Formula  Space group  Case  Method  Remark  Change in unrelaxed cleavage energy per W atom with respect to the pristine crystal [eV]  Ideal cleavage strength (rigid separation, estimated at the opening where the r2SCAN stress peaks) [GPa]  Relative shift of the maximum traction from the pure-crystal value, estimated at the opening of maximum traction in r2SCAN [%]
Rh  Fm-3m  cleavage through a sheet of W on Rh sites in the (111) plane, 4.0 W per nm² or 1 per 4 primitive cells of the plane, neutral cell, cut between atomic planes 2.19 Å apart  r2SCAN+rVV10 on r2SCAN geometries  not checked against measurements; r2SCAN probably overstates the clean faces' magnetism  0.77  40.0  7.8